Simulation summary

La₂RuCo₃ (P6₃/mmc), (101̄0) slab, t_film = 4.4 Å | r²SCAN | electronic DOS in a window of about ±0.2 eV centered on the Fermi energy: 0.820 states/eV per atom | spin polarisation near the Fermi level: -11.88 % | maximum site-projected spin moment: 1.954 μB
AuCuSnBi (P3m1), (11-20) surface, 8.7 Å film | PBEsol | computed band gap Eg: 0.0 eV
CaPd₂Sn, (100) surface slab, slab thickness of about 8 Å, indexed in the ordered cell, Sn atoms nearest the surface replaced with Ge | PBEsol | electronic DOS in a window of about ±0.2 eV centered on the Fermi energy: 0.521 states/eV per atom
Cd3Zn4S4Se3 (R3m), neutral Cd vacancy (site 3 of 3), 42-atom cell, from the pure elements | LDA (remark: doubtful: it includes the strain energy of another functional's geometry) | defect formation energy: 3.7 eV
La₅As₄S (Fmmm), bismuth atom occupying an arsenic lattice site (site 1 of 2), substitution level 1/12 | PBEsol | electronic DOS in a window of about ±0.4 eV centered on the Fermi energy: 0.259 states/eV per atom
ZrTiMoPd (F4̄3m), (110) slab, t_film = 6.8 Å | r2SCAN+SOC (remark: doubtful: it includes the strain energy of another functional's geometry) | specific surface energy: 2.2 J m⁻²
LiZrRhPb (F4̄3m), (110) slab, t_film = 9.2 Å | r²SCAN | valence band maximum below the vacuum level: 3.0 eV
rhombohedral antimony(III) telluride, yttrium atom occupying an antimony lattice site, substitution level 1/14 | rVV10 | substitution energy E_sub: -3.0 eV
Sc₃RuAl₃Sn₂ (P6̄2m), (101̄0) slab, t_film = 6.0 Å | HISS (remark: doubtful: it includes the strain energy of another functional's geometry) | specific surface energy: 1.3 J m⁻²
In₅AlAs₆ (R3), neutral arsenic vacancy defect (site 4 of 4), 48-atom supercell | r²SCAN | mean outward relaxation of the nearest neighbours around the defect: -0.125 angstrom | maximum host-atom displacement: 0.718 angstrom
Hf₂PtSe₄Te₂, neutral antisite tellurium on the selenium sublattice (site 2 of 4) in a sheet, 27-atom supercell | HSE06 | computed maximum gap around the Fermi energy: 0.762 eV | computed E_LUMO − E_HOMO: 0.762 eV
LaAgCuGe₂ (I4̄m2), (100) slab, t_film = 4.3 Å | PBEsol | electronic DOS in a window of about ±0.2 eV centered on the Fermi energy: 0.449 states/eV per atom